Computed values

- Sc2NiGa8 intermetallic (P4/mmm, No. 123): r2SCAN, quasi-harmonic to first order mean linear thermal expansion at 300 K by r2SCAN 16.8 10⁻⁶/K, mean linear thermal expansion from 300 to 1000 K by r2SCAN 17.6 10⁻⁶/K, mean Grüneisen parameter at 300 K by r2SCAN 1.86, thermal pressure coefficient at 300 K by r2SCAN 4.51 MPa/K
- Sc2Se3 (Fddd): DFT (r2SCAN) volume 24.2 Å³ per atom
- CaIrIn4 intermetallic (Pmma, No. 51): DFT (r2SCAN) theoretical band gap 0.00 eV
- anti-K2NiF4-type Ca4P2O, (001) face: r2SCAN+rVV10 ionization potential 3.54 eV
- barium silver indium oxide Ba2AgInO4 (P4/mmm, No. 123): DFT (r2SCAN) volume 18.6 Å³ per atom
- Na2MgGeO4 (Pc, No. 7): DD-r2SCANH with spin-orbit coupling excess of the least direct gap over the band gap by DD-r2SCANH 0.10 eV
- hafnium copper silicide Hf2CuSi2 (P4/mbm, No. 127): DFT (r2SCAN) bulk modulus 153 GPa
- melilite Sr2CoGe2O7: r2SCAN+U (remark: without LO-TO splitting) top optical phonon 852 cm⁻¹
- InGa2Te3 (C2/m): hybrid DFT (HSE06) net moment 0.00 μB per atom
- MgNi6ZnN2 (Fm-3m): anisotropic Eliashberg theory in r2SCAN superconducting temperature by anisotropic Eliashberg theory in r2SCAN, with any correction for spin-orbit coupling 11.9 K
- half-Heusler ScPtSb (F-43m, No. 216): hybrid DFT (HSE06) theoretical band gap 0.96 eV
- Hf2ZnAl3 intermetallic (R-3m, No. 166): DFT (r2SCAN) net moment 0.00 μB per atom